{"formula": "hexagonal BN", "case": "B-site Al complexed with B-site Si, at the measured lattice, charge 0, spin 1/2, about C1 symmetry, nucleus: Si with 3 N at 1.68 to 1.71 Å, part of the defect and with the most spin", "xc": "HSE", "remark": "the isotropic part lacks core polarization", "²⁹Si Fermi contact term [MHz]": -769, "silicon-29 dipolar hyperfine coupling constant (A∥ − A_iso)/2 [MHz]": -59.7}
{"formula": "a perfect crystal of fcc Cu", "case": "pulled normal to (410) at 0 K with the lateral lattice held and no shear, in its smallest cell, which allows no slip, tension positive", "xc": "GGA-PBEsol", "normal stress at 18% elongation [GPa]": 22.3, "normal stress at 21% elongation [GPa]": 23.7, "normal stress at 24% elongation [GPa]": 24.7, "normal stress at 27% elongation [GPa]": 25.4, "normal stress at 30% elongation [GPa]": 25.9, "normal stress at 33% elongation [GPa]": 26.0}
{"formula": "amorphous multicomponent oxide with In, Ga and Zn cations in a mole ratio of 4:1:1", "case": "H atom (of a hydroxyl; nearest O at 0.988 and 1.83 Å; its O has In at 2.16 Å (which has 6 O), In at 2.23 Å (5 O), In at 2.51 Å (6 O)) at interstitial H (charge +1; as a hydroxyl; nearest metals Ga at 2.6 Å, In at 2.6 Å, In at 2.8 Å, In at 3.0 Å and In at 3.3 Å)", "xc": "HSE06 on r²SCAN geometries", "remark": "such values missed their lab check, which had only other elements; a learned potential made the glass; the structure isn't a minimum in HSE06; includes a lasting rearrangement of the glass", "²H C_Q [MHz]": 0.227, "quadrupole asymmetry parameter η": 0.07}
{"formula": "amorphous SiOₓ with x = 1.5 (modelled as Si44O66)", "case": "one HF molecule, at one cell's bottleneck, in a ring of 14 Si and 12 O atoms, centred 3.04 Å from the nearest atom of the undisturbed glass, closest contact H to O 2.68 Å, at the transition state", "xc": "r²SCAN+rVV10", "remark": "the glass is a bond-switching model; a lower path may be missing", "Bader charge q_mol of the molecule [e]": -0.01, "intramolecular bond length [angstrom]": 0.932, "maximum displacement d_max of any glass atom [angstrom]": 0.05, "energy cost of deforming the glass [eV]": 0.02}
{"formula": "vitreous GeO2", "case": "reaction Ge-O + NH3 → Ge-NH2 + H-O of one molecule with one Ge-O bond, one site chosen for a low-lying TS, d(Ge–O) = 1.75 Å, ∠Ge–O–Ge = 160°, 4 O on the attacked Ge, 2 Ge on the leaving O", "xc": "r²SCAN on r²SCAN+rVV10 geometries", "remark": "the same calculation in r2SCAN+rVV10 missed its lab check on reaction energies; a learned potential made the glass; the product is barely a minimum", "ΔE_rxn (vs. free molecule + empty glass, negative = favourable) [eV]": -0.05}
{"formula": "amorphous In-Ga-Zn oxide (In:Ga:Zn = 2:3:1)", "case": "O atom (neighbours Ga at 1.99 Å (which has 5 O), Ga at 2.01 Å (6 O), In at 2.17 Å (5 O), In at 2.49 Å (6 O); 2.28 Å from the defect) at an O vacancy with one H 2.3 Å away (charge 0; as H on metal; the missing O was bonded to 2 In and 1 Ga; the metals nearest to the vacant site are Ga at 1.6 Å, In at 1.9 Å, In at 3.3 Å, In at 3.4 Å and Ga at 3.6 Å)", "xc": "LAK on r²SCAN geometries", "remark": "not checked against measurements; a learned potential made the glass; this form is never the stable one in HSE06", "isotropic ¹⁷O hyperfine constant a_iso [MHz]": -56.0, "principal ¹⁷O hyperfine coupling constant of smallest magnitude [MHz]": -41.9, "¹⁷O hyperfine principal value (intermediate in magnitude) [MHz]": -42.5, "¹⁷O hyperfine tensor eigenvalue of greatest magnitude [MHz]": -83.6}
{"formula": "initially bare ZrN(100) after substitution of 7.2 N/nm² by O", "case": "reaction N(surface) + 1/2 O2(g) → O(surface) + 1/2 N2(g), cell area 0.84 nm²", "xc": "r²SCAN+rVV10", "remark": "not checked against measurements", "coverage-averaged reaction energy, 0 → this coverage [eV]": -1.63}
{"formula": "Al", "sg": "Fm-3m", "case": "Ag solute atom at the (111) surface, unreconstructed vicinal (332) surface, close-packed B-type steps (triangular microfacet), terrace width 13.1 Å, one Ag atom per 8.5 Å of step length", "xc": "RPBE on rescaled PBEsol geometries", "remark": "the same calculation in r2SCAN+rVV10 missed its lab check; sensitive to the k-mesh", "step-edge binding energy E_b (most favourable terrace site to most favourable step site, positive for attraction to the step) [eV]": 0.28, "ΔE_step per unit step length (Ag, terrace → step) [meV/Å]": -33, "log₁₀ of the step/terrace Boltzmann population ratio per site at 25 °C (lowest-energy site of each, dilute limit)": 4.8, "log₁₀ of the step/terrace Boltzmann population ratio per site at 200 °C (lowest-energy site of each, dilute limit)": 3.0, "log₁₀ of the step/terrace Boltzmann population ratio per site at 400 °C (lowest-energy site of each, dilute limit)": 2.1}
{"formula": "bare β-Ga2O3(010)", "case": "surface O atom (bonded to 2 Ga, and to Si of the adsorbate; 0.1 Å above the adsorbate-free surface's top heavy atom) beside reacted trisilylamine (split into H8NSi3 (on Ga and O) and H (on Ga)), coverage 0.73 per nm²", "xc": "r²SCAN ΔSCF on r²SCAN+rVV10 geometries", "remark": "its lab check passed, but had no case like this; the surface is metastable, as it has a lower form; other products may be lower", "O 1s BE (vs. E_vac of the adsorbate-free surface, one-point calibration to experiment) [eV]": 537.63, "O 1s relative binding energy (substrate line set to zero) [eV]": 1.29, "O 1s initial-state shift vs. the substrate line [eV]": 1.01, "final-state (screening) contribution to the O 1s binding energy shift from the substrate line [eV]": 0.28}
{"formula": "HfZrO4", "sg": "Pc", "case": "Zr-site Al complexed with Hf-site La, polar orthorhombic phase, Hf and Zr in alternate (001) planes, charge -1, spin 1/2, about C1 symmetry, nucleus: O with 1 O at 2.11 Å, 1 Zr at 2.12 Å and 2 Hf at 2.13 to 2.17 Å, 2.11 Å from the atom with the most spin", "xc": "r²SCAN on HSE06 geometries", "remark": "this charge is never the stable one", "oxygen-17 quadrupole coupling constant (QCC) [MHz]": -6.14, "integrated spin magnetization in the atom's Voronoi volume [electrons]": 0.442}
{"formula": "a-In-Ga-O (cation ratio In:Ga = 1:5)", "case": "O atom (bonded to 3 Ga; 2.75 Å from the defect) at an O vacancy (charge +2; the missing O was bonded to 3 Ga; nearest metals Ga at 2.1 Å, Ga at 2.5 Å, Ga at 2.8 Å, Ga at 3.1 Å and Ga at 3.2 Å)", "xc": "r²SCAN", "remark": "such values missed their lab check; a learned potential made the glass", "NQCC C_Q for ¹⁷O [MHz]": 5.70, "quadrupole asymmetry parameter η": 0.49}
{"formula": "the reaction SiH4* → SiH3* + H* on Si-terminated PtSi(011) (axes b < a < c) precovered with 3.8 CH2CHCH2 per nm²", "case": "1.58 nm² cell", "xc": "rev-vdW-DF2", "remark": "not checked against measurements", "ΔE_r (each adsorbed species calculated separately) [eV]": -0.49}
{"formula": "atomic P on the Mo/Si-terminated tetragonal MoSi2(110) surface", "case": "lowest-energy site at a coverage of 1.9 P/nm²", "xc": "rev-vdW-DF2", "P local vibrational mode (LVM) frequency, lowest of three, host frozen [cm^-1]": 96, "P vib. freq. (fixed host, 2nd highest of 3 modes) [cm^-1]": 253, "vibrational wavenumber of P in the frozen host (highest of its three modes) [cm^-1]": 366}
{"formula": "2H-MoTe2", "sg": "P63/mmc", "case": "Ag on Mo's site", "xc": "r²SCAN+rVV10 with HSE06 band edges", "remark": "a further charge may be stable", "highest stable charge state [e]": 1}
{"formula": "atomic H on the Ru(10-11) surface", "case": "the most weakly bound atom of an adsorbed layer of 15.1 H atoms/nm² (10 per cell), with the others left on the surface, most stable site", "xc": "rev-vdW-DF2", "greatest distance moved by a host atom under the combined influence of the cell's H atoms [angstrom]": 0.06, "host-lattice strain energy per cell due to all H atoms [eV]": 0.17}
{"formula": "Si-terminated CoSi2(111) with one Co atom 3.8 Å below the surface replaced by Pd", "xc": "BEEF-vdW on rescaled rev-vdW-DF2 geometries", "remark": "the same calculation in rev-vdW-DF2 missed its lab check on pure metals; the thin clean slab is slightly more stable with its upper planes slid", "formation energy of substitutional Pd on the Co site, referenced to solid Pd and ferromagnetic solid Co [eV]": 0.82}
{"formula": "amorphous Ga-Zn oxide (Ga:Zn = 1:5)", "case": "O atom (bonded to 1 Ga and 2 Zn; to 1 Ga and 3 Zn without the defect; 2.52 Å from the defect) at an O vacancy holding two H (charge 0; as two H on metals; the missing O was bonded to 1 Ga and 3 Zn; nearest metals Zn at 1.6 Å, Ga at 2.0 Å, Zn at 2.2 Å, Zn at 2.3 Å and Ga at 3.3 Å)", "xc": "LAK on r²SCAN geometries", "remark": "such values missed their lab check; a learned potential made the glass", "NQCC C_Q for ¹⁷O [MHz]": 4.60}
{"formula": "α-cristobalite SiO2(101) with 4.9 single silanols per nm²", "case": "band of the O-H stretch of weakly hydrogen-bonded OH bonded to Si (the higher in wavenumber of 2 such; 2 modes per cell) at the reacting site before the step O-H* + SiMe2(NMe2)2 → O-SiMe2(NMe2)* + HNMe2, 1.6 nm² cell", "xc": "GGA-PBEsol", "remark": "not checked against measurements; rough, from few k-points", "I_IR per cell (in-plane, x + y) [km/mol]": 790}
{"formula": "InGaZnO4 quenched into the amorphous state at 3 K ps⁻¹", "case": "mean spectrum of 8 random O atoms, pristine, quenched model 7, 1 eV broadening, energies calibrated against the measured ZnO peak", "xc": "LAK with a full core hole on r²SCAN geometries", "remark": "such values missed their lab check; a learned potential made the glass", "oxygen K-edge photoabsorption onset (defined by σ reaching 0.25 Mb) [eV]": 532.09, "centroid energy of the O K-edge absorption spectrum between 528 and 548 eV [eV]": 538.59, "O K-edge NEXAFS peak energy (sole peak) [eV]": 534.5}
{"formula": "wurtzite AlN", "sg": "P63mc", "case": "Be on Al's site next to a vacancy of N, charge +1, Cs symmetry, atom: the defect's Be, with 3 N as neighbours", "xc": "r²SCAN", "single-atom spring constant k_max along the stiffest direction with all other atoms clamped [eV/Å²]": 15.0, "middle eigenvalue of the on-site force-constant matrix with all other atoms held fixed [eV/Å²]": 14.1, "self-force constant along the softest principal axis with the rest of the lattice frozen [eV/Å²]": 9.07}
{"formula": "amorphous multicomponent oxide with In, Ga and Zn cations in a mole ratio of 3:2:1", "case": "In atom (bonded to 7 O at 2.03 to 2.59 Å), melt-quench model no. 4, without defects", "xc": "r²SCAN with semicore states", "remark": "such values missed their lab check, which had only other elements; a learned potential made the glass", "QCC C_Q for In-115 [MHz]": -293}
{"formula": "Si(111):Cl (1 Cl on each outermost Si)", "case": "one impact of a neutral 50 eV Ar atom, 0° incidence (along the normal), aimed 0.1 Å from the top Si atom, passing an Cl 2.1 Å above the top at 0.10 Å and an Si at the top at 0.10 Å, slab temperature 0 K, depths from the uppermost host atom, positive into the slab", "xc": "r²SCAN molecular dynamics", "remark": "one trajectory, not a mean", "E_k(projectile) at t = 47.3 fs [eV]": 1.24, "E_k(projectile) at t = 72.2 fs [eV]": 1.22, "E_k(projectile) at t = 98.8 fs [eV]": 1.21, "E_k(projectile) at t = 123.9 fs [eV]": 1.22, "E_k(projectile) at t = 150.9 fs [eV]": 1.23, "E_k(projectile) at t = 177.9 fs [eV]": 1.23}
{"formula": "amorphous In-Zn oxide (In:Zn = 5:1)", "case": "In atom (bonded to 7 O; 3.60 Å from the defect) at an O vacancy (charge 0; the missing O was bonded to 1 In and 2 Zn; nearest metals Zn at 1.6 Å, Zn at 1.6 Å, In at 1.8 Å, In at 3.1 Å and In at 3.6 Å)", "xc": "HSE06 on r²SCAN geometries", "remark": "such values missed their lab check, which had only other elements; a learned potential made the glass", "QCC C_Q for In-115 [MHz]": -273}
{"formula": "4H-SiC", "case": "Si-site P complexed with a C-site vacancy, C k site and Si k site, total magnetization 0 μB at defect charge +1 and 1 μB at 0, relaxed to a metastable local minimum at charge +1", "xc": "r²SCAN", "remark": "such energies were too low in their lab check", "photon energy of vertical emission on electron capture at charge +1, if radiative [eV]": 0.49, "vertical optical ionization energy, electron to the conduction band, initial charge state 0 [eV]": 1.47, "E_em^vert (h⁺ capture, initial q = 0) [eV]": 1.14, "vertical absorption energy for exciting a valence band electron to the defect at charge +1 [eV]": 2.12}
{"formula": "the reaction CH3OH* → CH3* + OH* on Rh(111) precovered with 3.0 PF3 per nm²", "case": "1.01 nm² cell", "xc": "optB88-vdW//rev-vdW-DF2", "remark": "the same calculation in rev-vdW-DF2 missed its lab check on clean surfaces' barriers", "reaction barrier measured from the adsorbed reactant [eV]": 1.82, "reverse activation barrier from the separately adsorbed products [eV]": 1.76, "apparent activation barrier, referenced to the gas-phase reactant [eV]": 0.96, "transition-state destabilization relative to the clean surface, both energies referenced to the gas (positive = less stable) [eV]": -0.17}
{"formula": "Ru2Al3", "sg": "I4/mmm", "case": "vacancy-mediated Zr diffusion, begun from Zr on an Ru site and an Ru vacancy, lowest pair configuration with Zr relocated to an Al site", "xc": "optB86b-vdW on r²SCAN geometries", "remark": "the same calculation in r2SCAN missed its lab check", "activation energy for diffusion with a frozen-in vacancy concentration [eV]": 2.67}
{"formula": "CdTe", "sg": "F-43m", "case": "sheared along [110] on (001), cell otherwise free to relax", "xc": "r²SCAN", "d(Cd–Te) of the most stretched bond at shear strain γ = 35% [angstrom]": 3.113, "d(Cd–Te) of the most stretched bond at shear strain γ = 36.8% [angstrom]": 3.181, "d(Cd–Te) of the most stretched bond at shear strain γ = 38.5% [angstrom]": 3.407}
{"formula": "alpha-CaF2", "case": "Ca-site Na complexed with Ca-site Na, lowest-energy configuration for each charge state", "xc": "r²SCAN", "remark": "the spin is unsure; the supercell may bias an open shell's anisotropy; not checked against measurements", "lower bound over defect orientations of the formation energy change per unit tensile biaxial strain in the (001) plane, defect charge 0 [meV/%]": -108, "maximum dE_f/dε over defect orientations for biaxial tensile strain in the (001) plane, charge state 0 [meV/%]": 16, "minimum ∂E_form/∂ε over orientations, uniaxial tension along [110] with lateral relaxation, charge state 0 [meV/%]": -42, "dE_f/dε for uniaxial stress ∥ [110] (ε > 0 in tension, q = 0, max. over orientations) [meV/%]": 8}
{"formula": "Ti5Si3", "sg": "P63/mcm", "case": "K migration by the vacancy mechanism, on Ti's site, paired with a vacancy of Ti, rich limits set by the pure elements or spontaneous vacancies, ignoring other compounds", "xc": "optB86b-vdW on r²SCAN geometries", "remark": "the same calculation in r2SCAN missed its lab check; diffusion in real samples may be far faster", "activation energy for diffusion including vacancy formation in the titanium-rich limit [eV]": 5.16, "activation energy for diffusion including vacancy formation in the silicon-rich limit [eV]": 3.92}
{"formula": "bare a-Al2O3 surface", "case": "one impact of a neutral 35 eV Ar atom, perpendicular incidence, impact site 0.1 Å from the centre of the largest hollow among the top atoms, path missing O (1.6 Å below the top) by 0.60 Å and Al (1.7 Å below the top) by 1.78 Å, slab temperature 0 K", "xc": "r²SCAN molecular dynamics", "remark": "one trajectory, not a mean; a learned potential made the glass", "largest depth attained by Ar along the inward normal from the uppermost host atom (negative above it) [angstrom]": 2.44, "shortest distance reached between the projectile and any aluminum atom [angstrom]": 2.04, "shortest distance reached between the projectile and any oxygen atom [angstrom]": 1.59, "largest kinetic energy acquired by a recoiling Al atom of the target [eV]": 2.84, "largest kinetic energy acquired by a recoiling O atom of the target [eV]": 11.99}
{"formula": "PtAl2", "sg": "Fm-3m", "case": "fluorite-type structure, in shear on (111) along [-1-12], other stresses relaxed", "xc": "r²SCAN", "true stress in shear at 1.4% strain [GPa]": 0.54, "true stress in shear at 3.5% strain [GPa]": 1.29, "true stress in shear at 7% strain [GPa]": 2.20, "true stress in shear at 8.8% strain [GPa]": 2.44}
{"formula": "TaSi2", "sg": "P6222", "case": "Si-site Be", "xc": "r²SCAN", "q_Bader(Be) [e]": 1.13, "Be magnetic moment [μB]": 0, "V_rel [Å3]": -1.9, "shortest beryllium-silicon distance [angstrom]": 2.46, "shortest beryllium-tantalum distance [angstrom]": 2.62}